crystal	method	remark	d_min(B–Rh), adsorbate B to surface Rh [angstrom]	d_min(H–Rh), adsorbate H to surface Rh [angstrom]	d_min(O–Rh), adsorbate O to surface Rh [angstrom]	d_min(C–Rh), adsorbate C to surface Rh [angstrom]	maximum B–H bond distance in the adsorbate [angstrom]	r(B–O) within the adsorbate [angstrom]
Rh(111) with adsorbed BH2OC(CH3)(CHC(CH3)(O))	rev-vdW-DF2	some starts fell apart, so it may be short-lived	2.10	1.67	2.07	2.11	1.44	1.45